When a 2D form of Ge1 I4 Mg1 is calculated with PET-OMat-S (machine-learned potential) (remark: without LO-TO splitting), the highest zone-center phonon is 231 cm⁻¹.